Calculated properties

With RPBE//rev-vdW-DF2, we obtain for the reaction Rh(MeCp)(chd)* → Rh(cyclo[C(CH2)CHCHCHCH])(chd)* + H* on Rh(211) precovered with 11.2 H per nm² (1.78 nm² cell, chd: 1,3-cyclohexadiene) (remark: an adsorbate's ring lies on the surface, and has nearly left its metal; the saddle has no imaginary mode on a rigid slab; the reactant is unbound in this method, so this means little) an activation barrier relative to the adsorbed reactant of 0.81 eV.

Calculations on *PF2 → *PF + *F on the Al/Ru-terminated RuAl(110) facet with optB88-vdW//rev-vdW-DF2 (remark: the same calculation in rev-vdW-DF2 missed its lab check) yield an activation barrier relative to the adsorbed reactant of 0.24 eV.

With RPBE//rev-vdW-DF2, we obtain for the reaction Ti(CH3CH(CH3)O)2* → Ti(CH3CH(CH3)O)* + CH3CH(CH3)O* on Si/Ti-terminated Ti5Si3(0001) (remark: the program warned about an electronic state; the saddle has no imaginary mode on a rigid slab) an activation barrier relative to the adsorbed reactant of 0.78 eV.

Calculations on the reaction CH3N(CH3)CHCH* → CH3N(CH2)CHCH* + H* on Co/Si-terminated CoSi2(110) with RPBE//rev-vdW-DF2 yield an activation barrier relative to the adsorbed reactant of 1.17 eV.

Calculations on the reaction cyclo[CH(O)CHCHCH2CHCH]* → cyclo[CH(O)CHCHCHCHCH]* + H* on Ir(100) with optB88-vdW//rev-vdW-DF2 (remark: the same calculation in rev-vdW-DF2 missed its lab check) yield an activation barrier relative to the adsorbed reactant of 0.72 eV.

With rev-vdW-DF2, we obtain for the decomposition of surface-bound SiHBr3 to surface-bound SiHBr2 and bromine adatom on W(110) (remark: this method missed its lab check; it probably has a faster way to split) an activation barrier relative to the adsorbed reactant of 0.03 eV and a transition-state energy referenced to the vapour-phase reactant of -0.90 eV.

With RPBE//rev-vdW-DF2, we obtain for the reaction NiCp(NO)* → Ni(NO)* + (Cp)* on Ni/Si-terminated NiSi(111) precovered with 4.3 I per nm² (in-plane cell area 1.16 nm²) (remark: the layer rearranges into a higher form than its reference, and a lower one may exist; the saddle has no imaginary mode on a rigid slab; DFT didn't follow the whole path; the saddle is mainly another motion than the bond's breaking; further bonds break past the saddle) an activation barrier relative to the adsorbed reactant of 1.95 eV.

With RPBE//rev-vdW-DF2, we obtain for Cl loss from Si2Cl6* to give SiCl2SiCl3* and Cl* on the Si-terminated (10-12) facet of TaSi2 already carrying 6.5 Br adatoms per nm² (in-plane cell area 1.53 nm²) (remark: the barrier may be too high, as the path starts above the reactants' lowest state; the layer rearranges into a higher form than its reference, and a lower one may exist; DFT didn't follow the whole path; the reactant is unbound in this method, so this means little) an activation barrier relative to the adsorbed reactant of 3.39 eV.

Calculations on the decomposition of surface-bound CH3Cl to surface-bound CH3 and chlorine adatom on Cu(111) with RPBE//rev-vdW-DF2 (remark: the reactant is unbound in this method, so this means little) yield an activation barrier relative to the adsorbed reactant of 0.85 eV.

With rev-vdW-DF2, we obtain for the decomposition step of surface-bound cyclic CCHCHCHCHCH to cyclic CCCHCHCHCH plus adsorbed H on Pt(111) (remark: this method missed its lab check) an activation barrier relative to the adsorbed reactant of 0.84 eV.

With r2SCAN+rVV10//rev-vdW-DF2, we obtain for the reaction Si2H6* → SiH3SiH2* + H* on Co/Si-terminated CoSi(100) precovered with 1.9 (Cp) per nm² (in-plane cell area 1.56 nm²) (remark: the same calculation in rev-vdW-DF2 missed its lab check on clean surfaces' barriers; it may split as it lands; the slab's lower magnetic state isn't used) an activation barrier relative to the adsorbed reactant of 0.18 eV.

With r2SCAN+rVV10//rev-vdW-DF2, we obtain for the reaction CH3Cl* → CH3* + Cl* on Al-terminated Ni2Al3(10-11) (remark: the same calculation in rev-vdW-DF2 missed its lab check) an activation barrier relative to the adsorbed reactant of 0.18 eV and a transition-state energy referenced to the vapour-phase reactant of -0.31 eV.

Calculations on the reaction dmap* → CH3N(CH3)CH2C(CH3)O* + H* on Al/Ni-terminated NiAl(110) precovered with 6.4 O per nm² (0.94 nm² cell, dmap: 1-dimethylamino-2-propoxide) with RPBE//rev-vdW-DF2 (remark: the barrier may be too high, as the path starts above the reactants' lowest state; the surface itself rearranges; the search may have missed a lower arrangement of the layer) yield an activation barrier relative to the adsorbed reactant of 1.26 eV and a coverage-induced shift of the transition-state energy from its clean-surface value, both relative to the gas phase of -0.51 eV.

With rev-vdW-DF2, we obtain for the reaction C2H6* → 2 CH3* on Mo/Si-terminated tetragonal MoSi2(110) (remark: this method missed its lab check) an activation barrier relative to the adsorbed reactant of 2.59 eV and a transition-state energy referenced to the vapour-phase reactant of 2.23 eV.

Calculations on the reaction iPr-amd* → CH3CH(CH3)NCCH3* + CH3CH(CH3)N* on Al/Cu-terminated θ-CuAl2(101) (iPr-amd: N,N'-diisopropylacetamidinate) with RPBE//rev-vdW-DF2 yield an activation barrier relative to the adsorbed reactant of 1.25 eV.

With optB88-vdW//rev-vdW-DF2, we obtain for the formation of 2 SiH3* from Si2H6* on Mo(110) at a precoverage of 1.7 (CH3)3CN nm⁻² (in-plane cell area 1.75 nm²) (remark: the same calculation in rev-vdW-DF2 missed its lab check on clean surfaces' barriers; an adsorbed state may be short-lived; only a state on top of the layer, and a chemisorbed one may have been missed; it may split as it lands; the path may rise further; only an estimate, as no saddle converged; further bonds break past the saddle) an activation barrier relative to the adsorbed reactant of 0.45 eV.

With r2SCAN+rVV10//rev-vdW-DF2, we obtain for the reaction Ru(Me-amd)2(CO)2* → Ru(Me-amd)(CO)2* + Me-amd* on Ru(0001) precovered with 1.9 Me-amd per nm² (1.59 nm² cell, Me-amd: N,N'-dimethylacetamidinate) (remark: the same calculation in rev-vdW-DF2 missed its lab check on clean surfaces' barriers) an activation barrier relative to the adsorbed reactant of 0.41 eV and a transition-state energy referenced to the vapour-phase reactant of -3.82 eV.

With RPBE//rev-vdW-DF2, we obtain for the reaction Ti(N(CH3)2)4* → Ti(N(CH3)2)3* + N(CH3)2* on Si-terminated C54-TiSi2(111) precovered with 5.5 I per nm² (in-plane cell area 1.82 nm²) (remark: the barrier may be too high, as the path starts above the reactants' lowest state; the layer rearranges into a higher form than its reference, and a lower one may exist; the reactant is unbound in this method, so this means little) an activation barrier relative to the adsorbed reactant of 0.93 eV.

Calculations on the reaction HfH(cyclo[CCHCHCHCH])Cp(NH)* → Hf(cyclo[CCHCHCHCH])Cp(NH)* + H* on Hf/N-terminated HfN(100) with RPBE//rev-vdW-DF2 yield an activation barrier relative to the adsorbed reactant of 0.76 eV.

Calculations on the reaction AlCpCl* → Al(Cp)* + Cl* on Al/Cu-terminated η2-CuAl(001) (axes b < c < a) with rev-vdW-DF2 (remark: this method missed its lab check) yield an activation barrier relative to the adsorbed reactant of 0.25 eV.

With RPBE//rev-vdW-DF2, we obtain for the NbSi2(10-12) surface reaction CH3* → CH2* + H* (Si-terminated slab, 11.7 at./nm² of preadsorbed Si) (in-plane cell area 1.53 nm²) (remark: the layer has a lower arrangement that the search missed) an activation barrier relative to the adsorbed reactant of 1.82 eV, an activation energy of the reverse reaction from the separately adsorbed products of 1.89 eV and a coverage-induced shift of the transition-state energy from its clean-surface value, both relative to the gas phase of 0.59 eV.

Calculations on the reaction SiH3CH3* → SiH2CH3* + H* on Si-terminated MnP-type RhSi(011) (axes b < a < c) precovered with 4.4 PF3 per nm² (in-plane cell area 1.58 nm²) with optB88-vdW//rev-vdW-DF2 (remark: the same calculation in rev-vdW-DF2 missed its lab check on clean surfaces' barriers) yield an activation barrier relative to the adsorbed reactant of 0.24 eV and an activation energy of the reverse reaction from the separately adsorbed products of 0.56 eV.

With RPBE//rev-vdW-DF2, we obtain for SiBrN(CH3)2(ads) → N(CH3)2(ads) + SiBr(ads) on HfSi(210) (Si termination, cell axes b < c < a) an activation barrier relative to the adsorbed reactant of 0.76 eV.

Calculations on the reaction SiCl4* → SiCl3* + Cl* on Si-terminated IrSi(011) (axes b < a < c) precovered with 3.8 PF3 per nm² (in-plane cell area 1.57 nm²) with optB88-vdW//rev-vdW-DF2 (remark: the same calculation in rev-vdW-DF2 missed its lab check on clean surfaces' barriers) yield an activation barrier relative to the adsorbed reactant of 1.47 eV, a transition-state energy referenced to the vapour-phase reactant of 0.87 eV and a coverage-induced shift of the transition-state energy from its clean-surface value, both relative to the gas phase of 0.54 eV.